Task: estimate the r2SCAN+U result for NaLiPuCl5 (space group C2/c).
Answer: volume 28 Å³/atom

Q: What does r2SCAN+rVV10 give for NaGeBr₃ (space group R3c)?
A: The electron density of states mass is 1.5 m_e, the effective density of conduction states at 300 K is 4.6e+19 per cm³, the distance to the next conduction band is 0.00 eV, the hole mass is 0.42 m_e, the hole density of states mass is 0.40 m_e and the effective density of valence states at 300 K is 6.4e+18 per cm³.

Task: estimate the r2SCAN+rVV10 result for C14H13N2O6V (space group P-1).
Answer: field gradient Vzz (V) -3.84 ×10²¹ V/m², field gradient's asymmetry (V) 0.10, quadrupole coupling size (V) 4.83 MHz and highest NQR line (V) 1.03 MHz

Q: What does DFT (r2SCAN) give for Ga₂Co₃Ca (space group P6/mmm)?
A: The interband ε2 (0.5 eV) is 42, the interband ε2 (0.75 eV) is 44, the interband ε2 (1 eV) is 38, the interband ε2 (1.25 eV) is 28, the interband ε2 (1.5 eV) is 25 and the interband ε2 (2 eV) is 18.

Task: estimate the DFT (r2SCAN) result for Al₄IrY (space group Pmma).
Answer: volume 18 Å³/atom

Q: What does DFT (r2SCAN) give for BiY₅S₄ (space group C2/m)?
A: The electrons per atom (filled shells, Y 4d) is 2.1, the electrons per atom (filled shells, Bi 6s) is 1.5, the band centre from the Fermi level (filled shells, Bi 6s) is -11.60 eV, the electrons per atom (filled shells, Bi 6p) is 3.8, the band centre from the Fermi level (filled shells, Bi 6p) is -2.85 eV and the electrons per atom (filled shells, S 3p) is 4.7.

Q: What does DFT (r2SCAN) give for Sr2MgNi3Sn4 (space group P-4m2)?
A: The unscreened plasma energy of free electrons is 4.31 eV, the least unscreened plasma energy over polarisations is 3.39 eV, the lowest plasmon is 12.90 eV, the plasmonic quality −ε1/ε2 at 633 nm is 0.37, the sunlight absorbed by an opaque piece is 42 % and the daylight through a 10 nm film is 43 %.

Task: estimate the r2SCAN+rVV10 result for Sc₂AgSe₄ (space group Fd3̄m).
Answer: shear modulus 11.2 GPa, Young's modulus 31.9 GPa, Poisson ratio 0.42, density 4.96 g/cm³, hydrostatic bulk modulus 64.6 GPa and universal anisotropy index 1.1